Calculated properties

Crystal, Case, Theory, Remark, Result
bare Cu(111) surface, "reaction Hf(NMe2)4 → Hf(NMe2)3* + NMe2* (Hf(NMe2)4 = tetrakis(dimethylamido)hafnium) at a full inhibitor layer of hexafluoroacetylacetone (enol) (bound by Hhfac → C5HO2F6* + ½ H2; 2.7 per nm²), supercell area of 1.48 nm²", rev-vdW-DF2//r²SCAN+rVV10, "not checked against measurements; the inhibitors move aside, over an unknown barrier", reaction energy (from the separated reactants to the adsorbed products) 1.32 eV
an isolated pair of neutral As and Zr atoms, "lowest electronic state found, head-on collision, by centre-of-mass energy", scalar-relativistic CCSD(T), not checked against measurements, distance of closest approach (at 1 eV) 1.844 Å; distance of closest approach (at 3 eV) 1.773 Å; distance of closest approach (at 10 eV) 1.619 Å; distance of closest approach (at 30 eV) 1.398 Å; distance of closest approach (at 100 eV) 1.113 Å; distance of closest approach (at 300 eV) 0.854 Å
elementary step *OH → *H + *O on the Si-terminated (111) surface of CoSi2, -, RPBE//rev-vdW-DF2, -, activation barrier from the adsorbed reactant 1.05 eV
a-Si4O5N2, "reaction Si-N + HF → Si-F + H-N of one molecule with one Si-N bond, at the saddle point for breaking one 1.62 Å bond between the attacked Si (bonded to 4 N) and the leaving N (bonded to 2 Si, bond angle 142°), selected for its low transition state", r²SCAN+rVV10, a learned potential made the glass; the attacked bond doesn't fully break, imaginary wavenumber with the rest of the glass held still 532 cm-1; distance from the attacked Si to the leaving N 1.67 Å; distance from the attacked Si to the molecule's F 2.35 Å; distance from the molecule's F to the transferred H 1.22 Å; distance from the leaving N to the transferred H 1.22 Å
reaction BBr3(thf)(g) + e⁻ → BBr3⁻(g) + THF(g), thf: tetrahydrofuran, PBE0-D3(BJ)//ωB97X-D3(BJ), not checked against measurements, thermochemical threshold energy at 0 K -0.17 eV
an isolated pair of neutral He and Bi atoms, "lowest electronic state found, relative to the separate atoms", scalar-relativistic CCSD(T), "not checked against measurements; lacks spin-orbit coupling, which matters here", interaction energy (1.2 Å apart) 13.16 eV; interaction energy (1.3 Å apart) 9.045 eV; interaction energy (1.4 Å apart) 6.392 eV; interaction energy (1.5 Å apart) 4.674 eV; interaction energy (1.6 Å apart) 3.558 eV; interaction energy (1.8 Å apart) 2.352 eV
N_O defect in a-In-Ga-Zn-O with a cation ratio of In:Ga:Zn = 3:2:1, "on a host O site, original nearest neighbours Ga (1.98 Å), Ga (2.11 Å), In (2.12 Å) and In (2.19 Å)", DD-PBE0, "a learned potential made the glass; not checked against measurements, and a related check on crystals missed; one site in one model", "reaction energy of filling the O vacancy (negative if favourable) (from ½N2, charge 0 when empty and -1 when filled, Fermi level at the conduction band minimum) 0.03 eV; reaction energy of filling the O vacancy (negative if favourable) (from ½N2, charge +2 when empty and -1 when filled, Fermi level at the conduction band minimum) -0.79 eV"
gaseous RuBr(CO)2⁺, "singlet, cation of: bromodicarbonylruthenium", ωB97X-D3(BJ), -, Hirshfeld charge on the Ru atom 0.65 e; Hirshfeld charge on the Br atom 0.02 e; Hirshfeld charge on each carbonyl ligand 0.17 e